Computed values

Compound  Space group  System  experiment  Functional  Remark  Result
monoclinic CuSbTe  C2/c  using the AuSbTe cell parameters  -  r2SCAN  -  avg. NN distance r_NN 2.615 Å
Ta  Im-3m  -1% biaxial strain in the (111) plane  unstrained Ta (Im-3m): band gap = 0 eV (a metal, no gap)  PBEsol  -  calculated bandgap 0.00 eV
monoclinic K2SrCdNiS4  Cm  -  -  N12-SX  -  total magnetic moment per atom 0.22 μ_B/atom
orthorhombic Sr2Bi3  Immm  using the Ba2Bi3 cell parameters  -  PBEsol  -  lowest optical phonon frequency at Γ (imaginary shown as negative) 43.79 cm^-1
trigonal GaBNP  P3m1  -  -  PBEsol  -  m_e* 0.24 m₀
tetragonal ScZrGa  P4/nmm  -  -  HISS  -  calculated bandgap 0.00 eV
orthorhombic Rb2PdF2Br2  Pmm2  -  -  DD-RSH-CAM  -  calculated direct band gap 5.403 eV
Zr2AlC MAX phase  P63/mmc  -  -  PET-OMat-S (machine-learned potential)  -  mean atomic volume 17.4 Å³/atom
monoclinic Sr4Mg2Sb3As  Cm  -  -  PBEsol  without LO-TO splitting  highest optical phonon frequency at Γ 259 cm^-1
rhombohedral SrB2PtO6  R-3  +2% equibiaxial strain in (11-20)  -  r2SCAN  -  lattice parameter c 17.24 Å; density ρ 5.631 g/cm^3; avg. NN distance r_NN 1.557 Å; shortest bond length from B to its first coordination sphere 1.376 Å; longest B–neighbour distance in the first coordination sphere 1.384 Å; lattice strain Δd/d_0 of the (11-20) planes -1.569 %
trigonal CdHg2Zn3S6  P3m1  -  -  TASK  -  calculated bandgap 1.42 eV
Tl2ZrCl4Br2  C2/m  -  -  PBEsol  -  θ_D^el 82.51 K
AsGa3N4  R3m  -  -  PET-OMat-S (machine-learned potential)  -  mean atomic volume 12.8 Å³/atom
orthorhombic GeC  Imm2  -  -  r2SCAN  without LO-TO splitting  highest optical phonon frequency at Γ 914 cm^-1
rhombohedral GaAlAsSb  R3m  [11-20], [0001] shear strain component = +3%  -  PBEsol0  -  calculated direct band gap 1.095 eV; strain energy per atom 2.481 meV/atom; σ_shear 1.047 GPa
orthorhombic Ta4CuIrAl4  Amm2  -  -  PET-OMat-S (machine-learned potential)  -  isotropic shear modulus μ (Hill approximation) 66.84 GPa; VRH Young's modulus 176.8 GPa; Poisson's ratio (Voigt–Reuss–Hill average) 0.322; speed of sound (longitudinal, polycrystalline) 4.738 km s⁻¹; v_t (polycrystal) 2.426 km s⁻¹; θ_D^el 321.8 K
tetragonal BaFe2C2  I4/mmm  +1.5% equibiaxial strain in (001)  -  PBEsol  -  lowest optical phonon frequency at Γ (imaginary shown as negative) 89.48 cm^-1
Hf3GeSn2  P3m1  -  -  WC  -  electronic DOS in a window of about ±0.2 eV centered on the Fermi energy 0.579 states/eV per atom
trigonal In3PAs2  P3m1  using the In3PSb2 cell parameters  -  r2SCAN  -  avg. NN distance r_NN 2.728 Å; avg. NN distance at the As site (4 neighbors) 2.764 Å
SnGe  R-3m  -2% biaxial strain in the (0001) plane  -  HSE06  -  electronic DOS in a window of about ±0.2 eV centered on the Fermi energy 0.110 states/eV per atom
tetragonal Gd2AsO2  I4/mmm  -  -  PBEsol  -  lowest optical phonon frequency at Γ (imaginary shown as negative) 73.16 cm^-1
rhombohedral Ga2Al3N3P2  R3m  under 5 GPa  -  SevenNet-0 (machine-learned potential)  doubtful: it relaxed to a cell whose proportions differ from the given one's by over 8%  mean atomic volume 13.5 Å³/atom
orthorhombic Ga5Sn  Cmmm  -  -  HSE06  doubtful: it relaxed to a cell whose proportions differ from the given one's by over 8%  lowest optical phonon frequency at Γ (imaginary shown as negative) -29.37 cm^-1
cubic MoMn2Al  Fm-3m  -3% equibiaxial strain in (001)  -  rVV10  -  mean atomic volume 12.6 Å³/atom
VTi2SiC4  P3m1  -0.5% uniaxial strain along [11-20]  -  HSE06  -  electronic DOS in a window of about ±0.2 eV centered on the Fermi energy 0.198 states/eV per atom; strain energy per atom 0.247 meV/atom; tension-positive uniaxial stress -1.330 GPa
Zn2SnGeN4  Pc  -  -  PET-MAD-S 1.6 (machine-learned potential)  -  compression modulus 161 GPa
ScNbMoGa  P4mm  -  -  r2SCAN-L  -  mean atomic volume 17.6 Å³/atom
monoclinic Sc2InAl2N5  C2/m  -  -  mTASK  -  calculated bandgap 2.87 eV
monoclinic H2HgF4  C2/m  under 1.5 GPa  -  HSE06+D3  -  lowest optical phonon frequency at Γ (imaginary shown as negative) 95.42 cm^-1
tetragonal V3Mo  P4/mmm  -  -  HSE06  without LO-TO splitting  highest optical phonon frequency at Γ 298 cm^-1
tetragonal Y4ZnSi3  P4/mmm  using the Y4ZnGa3 cell parameters  -  mBEEF  -  electronic DOS in a window of about ±0.2 eV centered on the Fermi energy 0.725 states/eV per atom
rhombohedral KAlSbH  R3m  -1% equibiaxial strain in (0001)  -  WC  -  mean atomic volume 25.3 Å³/atom